With PET-OMat-S (machine-learned potential), we obtain for Zr2CN (R-3m, rhombohedral) a formation energy of -1.42 eV per atom. Calculations on a 2D form of AlGaMnS4 (+4.5% in-plane uniaxial strain perpendicular to the shortest lattice vector, other dimensions fixed) with GGA-PBEsol (remark: doubtful) yield a work function of 3.85 eV. Calculations on TaYBa2F12 (C222, orthorhombic) (under uniaxial strain of +2% in the [010] direction) with GGA-PBEsol yield a volume of 15.3 Å³ per atom. With r²SCAN, we obtain for InBiNi2O6 (R3) a volume of 10.8 Å³ per atom. With PET-MAD-S 1.6 (machine-learned potential), we obtain for ordered Ta0.5Nb0.5N (P-6, hexagonal) (remark: without LO-TO splitting) a highest zone-center phonon frequency of 735 cm⁻¹. With LDA, we obtain for VGaCs4As4 (I222, orthorhombic) (-2.4% biaxial strain parallel to (010)) a net magnetic moment of 0.00 μB per atom. Calculations on Hg2ClI (I4mm) with GGA-PBEsol yield a calculated smallest direct gap of 2.428 eV. Calculations on HfP2S6 (Fdd2, orthorhombic) (-1% biaxial strain parallel to (001)) with GGA-PBE yield a calculated band gap of 2.33 eV.